Calculated properties

DFT (r2SCAN) predicts that Bi₂MgHfO₆ in R3 (remark: without LO-TO splitting) has a highest Γ-point phonon frequency of 696 cm⁻¹.